Computed values

Calculations on Ga substituting for Al in Ca2PdAl3 [R-3m] (1 in 12) with DFT-HSE06 yield a substitutional energy of -0.17 eV.
Calculations on substitutional Cd on the Pd site in CsCl-type PdAl (1 in 16) with r²SCAN-L (remark: doubtful: it includes the strain energy of another functional's geometry) yield a substitutional energy of 2.30 eV.
Calculations on substitutional Bi on the Ge site in Zn₂GeO₄ [I4₁/amd] (1 in 4) with DFT-HSE06 (remark: doubtful: it includes the strain energy of another functional's geometry) yield a substitutional energy of 3.64 eV.
Calculations on Hf substituting for Y in MgYSc4 [P4/mmm] (1 in 4) with SG4 (remark: doubtful: it includes the strain energy of another functional's geometry) yield a substitutional energy of 0.26 eV.
With r²SCAN+rVV10, we obtain for substitutional Co on the Al site (6-fold site) in Nb₆Al₇ [R-3m] (1 in 28) a substitutional energy of -0.64 eV.
Calculations on substitutional Ga on the Sn site (site 1 of 3) in Sn₃Sb₄ [C2/m] (1 in 18) with DFT-r2SCAN yield a substitutional energy of 0.00 eV.
Calculations on Cd substituting for Zn in Ca3Pt7Zn2 [C2/m] (1 in 6) with DFT-r2SCAN yield a substitutional energy of 0.84 eV.
With DFT-r2SCAN, we obtain for B substituting for Ge in ZrGeO4 [I41/a] (1 in 8) a substitutional energy of 1.90 eV.